Computed values

MgTe in F-43m, +2% uniaxial strain along [001]
functional: DFT (LDA)
strain energy: 0.983 meV atom⁻¹
σ (uniaxial, tension positive): 0.492 GPa

trigonal Ga2AlN2As in P3m1, using the Ga2AlN2P cell parameters
functional: PET-MAD-S 1.6 (machine-learned potential)
remark: without LO-TO splitting
top zone-centre optical mode: 756 cm-1